First-principles data

cubic TiFe4Sn in F-43m; r²SCAN with spin–orbit coupling; titanium orbital moment m_orb for S ∥ a -0.022 Bohr magnetons; iron orbital moment m_orb for S ∥ a 0.044 Bohr magnetons; tin orbital moment m_orb for S ∥ a 0.004 Bohr magnetons
monoclinic Er2Rh3Ge5 in C2/c; r2SCAN meta-GGA; ⟨V_Bader⟩(Er) 15.9 Å3; ⟨V_Bader⟩(Rh) 19.1 Å3; ⟨V_Bader⟩(Ge) 17.1 Å3
tetragonal LaOsSi3 in I4mm, Mössbauer hyperfine parameters of 189Os; r2SCAN meta-GGA; Os isomer shift relative to a ¹⁸⁹Ir source -0.45 mm/s
hexagonal SmMn6Sn6 in P6/mmm; r2SCAN meta-GGA; electric field gradient V_zz at Mn -2.19 ×10²¹ V/m²; Mn-site field-gradient asymmetry parameter 0.02; unsigned quadrupole coupling constant (QCC) of Mn 17.5 MHz; position of the highest-frequency peak in the manganese NQR spectrum 5.25 MHz
tetragonal Ti4CoRh in P4/mmm; r2SCAN meta-GGA; reflectance at a wavelength of 450 nm 53 %; reflectance at a wavelength of 550 nm 60 %; reflectance at a wavelength of 633 nm 60 %; reflectance at a wavelength of 650 nm 59 %
SrMg11Zn in C2/m; r2SCAN meta-GGA; first-neighbor distance r(Mg–Zn) 2.87 Å; NN Mg–Mg separation 2.90 Å; first-neighbor distance r(Sr–Mg) 3.66 Å
tetragonal MgPd2Au6 in P42/mnm; r2SCAN meta-GGA; L* 80; CIE a* 2; b* value 8; colour coordinate C* (CIELAB) 8
rhombohedral KNa2CrBr6 in R3; r²SCAN+U+rVV10; magnetisation μ_0M 0.12 T
Ac3PaP2N8 in P-3m1; r2SCAN meta-GGA; average volume per atom 15 A^3/atom
tetragonal Ba2Sr4Bi3F2 in I4/mmm; r²SCAN+rVV10; Ba 5d projected DOS at the Fermi level (states/eV per Ba atom) 1.41; Sr 4d projected DOS at the Fermi level (states/eV per Sr atom) 0.38; Bi 6s projected DOS at the Fermi level (states/eV per Bi atom) 0.006; Bi 6p projected DOS at the Fermi level (states/eV per Bi atom) 0.047; F 2p projected DOS at the Fermi level (states/eV per F atom) 0.029
triclinic C23H45N3O3 in P1; r²SCAN+rVV10; ⟨V_Bader⟩(C) 8.0 Å3; ⟨V_Bader⟩(H) 6.4 Å3; ⟨V_Bader⟩(O) 16.4 Å3; ⟨V_Bader⟩(N) 13.9 Å3
monoclinic K6AuH2F3 in C2/m; r²SCAN shifted to the HSE06 gap; refractive index n for 589 nm light polarised at 36° to the c axis 1.71; real part of the refractive index at 589 nm with the electric field 50° off the a axis 1.75; refractive index at 589 nm for light polarized along b 1.84
monoclinic Sr2GeTe2S2 in P21/m; r²SCAN+rVV10; ⟨V_Bader⟩(Sr) 19.7 Å3; ⟨V_Bader⟩(Ge) 15.5 Å3; ⟨V_Bader⟩(Te) 43.8 Å3; ⟨V_Bader⟩(S) 29.2 Å3
orthorhombic LaAg2Zn3 in Cmcm; r2SCAN meta-GGA; mean Bader effective charge Q_B of La 1.49 e; mean Bader effective charge Q_B of Ag -0.56 e; mean Bader effective charge Q_B of Zn -0.12 e
tetragonal ordered VW0.2Mo0.8 in P4/mmm; r2SCAN meta-GGA; total DOS at the Fermi energy calculated with SOC 0.65 per eV per atom
tetragonal SrMg2AuGa in I4mm; r2SCAN meta-GGA; volume-specific absorption cross-section σ_abs/V of a small sphere in H₂O (400–700 nm) 25 μm²/μm³; volume-specific absorption cross-section σ_abs/V of a small sphere in H₂O (700–1350 nm) 5.9 μm²/μm³
tetragonal Cu3PS4 in I-42m; HSE06 hybrid DFT; calculated minimum direct band gap 2.27 eV; calculated energy gap including spin-orbit interaction 2.10 eV
orthorhombic Zn3(OH)2F4 in Pnnm; r2SCAN meta-GGA; first-neighbor distance r(O–H) 0.97 Å; first-neighbor distance r(Zn–O) 1.97 Å; first-neighbor distance r(Zn–F) 2.01 Å
VFeBeGa in F-43m; r2SCAN meta-GGA; imaginary part of the dielectric constant due to interband transitions at 3 eV 22; imaginary part of the dielectric constant due to interband transitions at 5 eV 9.6
triclinic KHgPd2F8 in P-1; r2SCAN meta-GGA; degree of spin polarization of the current -100 %
rhombohedral MgPdO3 in R3c; r2SCAN meta-GGA; bulk/shear modulus ratio 1.93; longitudinal acoustic velocity 7.42 km s⁻¹; shear sound velocity 4.11 km s⁻¹; average sound velocity 4.57 km s⁻¹; Debye temp. 625 K; minimum lattice contribution to the thermal conductivity 1.8 W m-1 K-1
half-Heusler TiNiSb; r2SCAN meta-GGA; reflectance at a wavelength of 450 nm 49 %; reflectance at a wavelength of 550 nm 47 %; reflectance at a wavelength of 633 nm 43 %; reflectance at a wavelength of 650 nm 42 %
tetragonal Hf3Ag2 in I4/mmm; r2SCAN meta-GGA; volume-specific absorption cross-section σ_abs/V of a small sphere in H₂O (400–700 nm) 15 μm²/μm³; volume-specific absorption cross-section σ_abs/V of a small sphere in H₂O (700–1350 nm) 6.0 μm²/μm³
cubic MgZrRhPt in F-43m; r2SCAN meta-GGA; volume-specific absorption cross-section σ_abs/V of a small sphere in H₂O (400–700 nm) 17 μm²/μm³; volume-specific absorption cross-section σ_abs/V of a small sphere in H₂O (700–1350 nm) 8.2 μm²/μm³